crystal  case  theory  remark  result
interstitial H near the h-BN/monolayer WSe₂ interface  3.3 Å into the h-BN from interface 2, bonded to 1 N at charge +1, bonded to 2 B at charge -1  HISS  one site in one model; a metastable level in HSE06; includes a wider rearrangement of the stack; not converged with the cell's size; the same calculation in HSE06 missed its lab check  E(0/-1) − Ev, 1L-WSe₂ 0.81 eV
a W vacancy near the interface of amorphous Al2O3 on monolayer WSe2  3.2 Å into the monolayer WSe2 from interface 2, at a site bonded to 6 Se  TASK  one site in one model; a metastable level in HSE06; includes a wider rearrangement of the stack; the carrier is trapped on other atoms nearby; not converged with the cell's size; a broken-symmetry spin state; the same calculation in HSE06 missed its lab check  E(-2/-3) − Ev, 1L-WSe₂ 1.19 eV
H at an interstitial site near the interface between the WSe₂ monolayer and its amorphous HfO₂ overlayer  5.6 Å into the amorphous HfO2 from interface 2, bonded to 1 O at charge +1, bonded to 3 Hf at charge -1  TASK  one site in one model; the same calculation in HSE06 missed its lab check  E(+1/-1) − Ev, 1L-WSe₂ 1.49 eV